Simulation summary

Interstitial Mo in monoclinic HfO2 (P21/c) (net spin 1 μB at charge -1 and 0 μB at charge -2) was studied in DD-r2SCAN (remark: such values missed their lab check), where its optical ionization energy (vertical) for electron detrapping from charge -2 equals 1.64 eV.